Computed values

Compound	Space group	Case	Theory	Remark	Electron effective mass [m_0]	experiment
tetragonal InSiGeNbO₈	No. 119	-	DFT (LDA)	-	1.35	-
monoclinic Zn₂SiGeN₄	No. 7	-	DFT-r2SCAN	-	0.27	-
orthorhombic SnSi₂Ge₃	No. 44	-	DFT-r2SCAN	-	0.27	-
rhombohedral HfZr₂Se₆	No. 148	atomically thin sheet, 2 ML	PBE+D3(BJ)	-	0.34	-
Ba3SrZr4O12	Im-3m	-	DFT-PBE	-	0.51	-
GaAlAsSb	P3m1	-	DFT-PBEsol	doubtful: the gap is so narrow that the bands may be inverted	0.11	-
monoclinic ordered MoS₀.₅Se₁.₅	No. 11	-	vdW-DF	doubtful	0.59	-
monoclinic SnGeBi₄Te₈	No. 12	-	vdW-DF-C09	-	0.12	-
monoclinic InZnSiN₃	No. 9	-	revPBE	-	0.21	-
monoclinic InBr₃	No. 12	atomically thin sheet, 2 ML	DFT (LDA)	-	0.52	-
orthorhombic ordered Sr₀.₅Ca₀.₅H₂	No. 26	-	DFT (LDA)	-	0.65	-
ordered Sb₂Se₁.₅S₁.₅	-	atomically thin sheet	DFT (LDA)	-	0.28	-
orthorhombic Sn₃ZnO₄	No. 25	-	DFT (LDA)	-	0.49	-
γ-InSe	-	atomically thin sheet, 2 ML	r²SCAN+D3(BJ)	-	0.17	-
alpha-cristobalite SiO₂	No. 92	-	revPBE	-	0.57	SiO2 (amorphous): electron mass 0.5 m_e (film, tunnelling effective mass, thermally grown thin oxide, Fowler-Nordheim tunnelling)
Li2TaNbO6	R-3	-	DFT-PBEsol	-	0.60	-